DFT results

Q: What does DFT (r2SCAN) give for Al9 Co2 Mg1 (P6/mmm)?
A: The electrons per atom (filled shells, Co 3d) is 8.2, the band centre from the Fermi level (filled shells, Co 3d) is -1.98 eV, the electrons per atom (filled shells, Al 3p) is 2.2 and the band centre from the Fermi level (filled shells, Al 3p) is -3.63 eV.

Q: What does DFT (r2SCAN) give for Al5 Mg1 Pt2 (Immm)?
A: The electrons per atom (filled shells, Pt 5d) is 9.1, the band centre from the Fermi level (filled shells, Pt 5d) is -4.54 eV, the electrons per atom (filled shells, Al 3p) is 2.3 and the band centre from the Fermi level (filled shells, Al 3p) is -4.13 eV.

Task: estimate the DFT (r2SCAN) result for In1 Ni2 Sr2 (Immm).
Answer: electrons per atom (filled shells, Ni 3d) 9.0, band centre from the Fermi level (filled shells, Ni 3d) -1.42 eV, electrons per atom (filled shells, In 5s) 1.6, band centre from the Fermi level (filled shells, In 5s) -5.68 eV, electrons per atom (filled shells, In 5p) 2.9 and band centre from the Fermi level (filled shells, In 5p) -2.03 eV

Q: What does r2SCAN+U give for Ca4 Mn3 O10 (Pbca)?
A: The electrons per atom (filled shells, Mn 3d) is 4.8, the band centre from the valence band top (filled shells, Mn 3d) is -3.84 eV, the electrons per atom (filled shells, O 2p) is 5.1 and the band centre from the valence band top (filled shells, O 2p) is -2.14 eV.